First-principles data

- V4AuC2S (P-6m2), Ti substituting for V (site 2 of 2), 1 in 16: HSE06 density of states within about 0.4 eV of the Fermi level 0.424 states/eV per atom
- GaRh6Hf (P4/mmm), Rh(Hf)^×, relative to the pure elements, supercell of 32 atoms: HSE06 (remark: doubtful: it includes the strain energy of another functional's geometry) defect formation energy 4.0 eV